triclinic Ni7PdCu2Ag2 (P1) by EAM (force field) → bulk modulus 123 GPa
orthorhombic Ti3Ir2NiGaSi2 (Amm2) by PBEsol → bulk modulus 205 GPa
CsRb3Pd2H4 (Amm2) by r2SCAN → bulk modulus 16 GPa
tetragonal Y10CdAg (I4/mmm) by HSE06 → bulk modulus 39 GPa
tetragonal Mg2Sc3Zr (P4/mmm) by HSE06 → bulk modulus 57 GPa
tetragonal Co2Ni (I4/mmm) by PET-OMat-S (machine-learned potential) → bulk modulus 174 GPa
orthorhombic TiWO4 (Pnc2) by CHGNet 0.3.0 (machine-learned potential) → bulk modulus 135 GPa
monoclinic Sr4Nb3SbO14 (Cm) by SevenNet-l3i5 (machine-learned potential) → bulk modulus 100 GPa
SrAgCuGe2 (I-4m2) by MACE-MPA-0 (machine-learned potential) → bulk modulus 61 GPa
trigonal LaPuBr6 (P-3) by PET-OMat-S (machine-learned potential) → bulk modulus 26 GPa
triclinic MgHgZn2Te2Se2 (P1) by PET-MAD-S 1.6+D3(BJ) (machine-learned potential) → bulk modulus 49 GPa
TiRhP (F-43m) by PET-OMAD-S (machine-learned potential) → bulk modulus 190 GPa
tetragonal Mg2Y (I41/amd) by PBEsol → bulk modulus 40 GPa
hexagonal La3AuGa3Ge2 (P-62m) by PBEsol → bulk modulus 74 GPa
trigonal La3N2S (P-3m1) by PBEsol → bulk modulus 114 GPa
rhombohedral Ti6Co7 (R-3m) by MEAM (force field) → bulk modulus 172 GPa
rhombohedral MgS2C2O6F6 (R-3) by SevenNet-l3i5+D3(BJ) (machine-learned potential) → bulk modulus 14 GPa
RhCo4Pt3 (C2/m) by PBEsol → bulk modulus 255 GPa
Cu2TiTe3 (P21/m) by rVV10 → bulk modulus 29 GPa
monoclinic Hf3Ti3Mo2N8 (P2/m) by PET-OMat-S (machine-learned potential) → bulk modulus 268 GPa
hexagonal Hf5In (P-62m) by PBEsol → bulk modulus 114 GPa
CsRbTlSb (Imm2) by PET-OMat-S (machine-learned potential) → bulk modulus 10 GPa
tetragonal ScRh2Sn (P4/mmm) by MACE-MPA-0 (machine-learned potential) → bulk modulus 149 GPa
tetragonal Ta3NbMo2 (P4/mmm) by PET-OMat-S (machine-learned potential) → bulk modulus 205 GPa
MoRuIrO6 (P3m1) by PBEsol → bulk modulus 305 GPa
rhombohedral RbYTl2I6 (R3) by PET-MAD-S 1.6 (machine-learned potential) → bulk modulus 11 GPa
trigonal CoPt2Ni9 (P-3m1) by EAM (force field) → bulk modulus 202 GPa
monoclinic SrCaIn2Al2Te4Se4 (P2) by PET-MAD-S 1.6+D3(BJ) (machine-learned potential) → bulk modulus 29 GPa
V5Ga3 (I-4m2) by PET-OMAD-S (machine-learned potential) → bulk modulus 156 GPa
PbSn4SeTe4 (I4/mmm) by PBEsol → bulk modulus 48 GPa
orthorhombic Ir6CoGa5 (Immm) by PBEsol → bulk modulus 252 GPa
cubic RbKCu2H4 (F-43m) by LDA (remark: doubtful: the cell's symmetry or starting geometry may have kept it from a lower structure) → bulk modulus 54 GPa